Task: estimate the hybrid DFT (HSE06) result for tetragonal MoWN (P4/nmm).
Answer: DOS within ~0.2 eV of E$_F$ 0.311 states/eV per atom

Q: What does r2SCAN+rVV10 give for trigonal In$_3$Rh$_2$ (P$\bar{3}$m1) (P = 4 GPa)?
A: The DOS within ~0.2 eV of E$_F$ is 0.591 states/eV per atom.

Task: estimate the DFT (PBEsol) result for hexagonal HfTi$_2$C (P6$_3$/mmc).
Answer: DOS within ~0.2 eV of E$_F$ 0.637 states/eV per atom, shear modulus (VRH average) 69.08 GPa, aggregate Young's modulus Y (VRH) 177.8 GPa, C$_{11}$ 275.7 GPa, C$_{12}$ 111.1 GPa and C$_{13}$ 67.28 GPa

Q: What does r2SCAN+rVV10 give for rhombohedral Mo$_4$Nb$_2$TaTi (R$\bar{3}$m)?
A: The DOS within ~0.2 eV of E$_F$ is 0.939 states/eV per atom.